Calculated properties

Q: What does DFT-r2SCAN give for ErSi2Sm2 (P4/mbm, no. 127)?
A: The energy of formation is -0.80 eV per atom.

Task: estimate the DFT-r2SCAN result for CsC2N5 (C2/c).
Answer: density 2.72 g/cm³, energy above competing phases 246 meV/atom and cohesive energy 4.93 eV/atom

Q: What does DD-r2SCANH with spin-orbit coupling give for γ-Cu3S3Sb?
A: The excess of the least direct gap over the band gap by DD-r2SCANH is 0.18 eV.

Task: estimate the DFT-r2SCAN result for the (100) surface of FeSi-type SbZr.
Answer: surface energy 1.08 J/m²

Task: estimate the r2SCAN+rVV10 result for As2CuK5 (P63/mmc, no. 194).
Answer: net moment 0.00 μB per atom

Q: What does DD-RSH-CAM with spin-orbit coupling give for Ag2CdSiTe3Se (Cm)?
A: The computed excess of the least direct gap over the band gap by DD-RSH-CAM is 0.00 eV.

Task: estimate the r2SCAN+rVV10 result for the (10-10) surface of N2Sc3Tl (P63/mmc, no. 194).
Answer: surface energy 1.56 J/m²

Q: What does r2SCAN+D4 give for BiSb3Te6 (R-3m, no. 166)?
A: The barrier to sliding is 2.36 meV/Å².